DFT results

r2SCAN+rVV10 predicts that the reaction N-Ta(NMe2)4* + N2H4 → N-Ta(NMe2)3(NHNH2)* + HNMe2 (co-reactant's ligand exchange; following N-H* + Ta(NMe2)5 → N-Ta(NMe2)4* + HNMe2; the grafted Ta is bonded to one NH of the surface) on β-Si3N4(0001) with 6.0 NH2 and 6.0 NH per nm² (1.50 nm² cell) (remark: charges from the smooth valence density) has an atoms-in-molecules (Bader) charge on the reacting tantalum in the activated complex of 2.63 e and an atoms-in-molecules (Bader) charge on the reacting hydrogen in the activated complex of 0.48 e.